r2SCAN+rVV10 gives La2SiAs (Cmcm) an average QTAIM charge of La of 1.48 e, an average QTAIM charge of Si of -1.20 e and an average QTAIM charge of As of -1.76 e.
r²SCAN gives orthorhombic Sc-Ir-Cu compound Sc₆Ir₅Cu (Immm) an electron occupation of the 3d subshell per scandium atom of 1.9, a Sc 3d-band center vs. E_F (occupied states) of -2.79 eV, an electron occupation of the 5d subshell per iridium atom of 8.1, an Ir 5d-band center vs. E_F (occupied states) of -2.99 eV, an electron occupation of the 3d subshell per copper atom of 9.7 and a Cu 3d-band center vs. E_F (occupied states) of -3.28 eV.